r2SCAN+rVV10 gives a two-dimensional (2D) nanosheet of ordered GeS1.5Te0.5 (isotropic in-plane strain of -1.6%) an average DOS within approximately ±0.2 eV of the Fermi level of 0.223 states/eV per atom.

mBEEF gives CoCuInSb (P2/m) (fixed CoAuInSb cell) an average DOS within approximately ±0.2 eV of the Fermi level of 0.588 states/eV per atom.